[HSE] interstitial O near the monoclinic HfO2(001)/amorphous SiO2 interface, 6.3 Å into the monoclinic HfO2 from interface 1, bonded to 3 Hf + 1 O at charge +2, bonded to 3 Hf at charge -2 (remark: one site in one model; a metastable level; the defect moves or rebonds away from this site; its depth differs with its charge; this method missed its lab check): transition level above valence band of monoclinic HfO2 (-1/-2) = 1.96 eV, transition level below conduction band of monoclinic HfO2 (-1/-2) = 3.72 eV, transition level above valence band of amorphous SiO2 (-1/-2) = 2.53 eV, transition level below conduction band of amorphous SiO2 (-1/-2) = 4.95 eV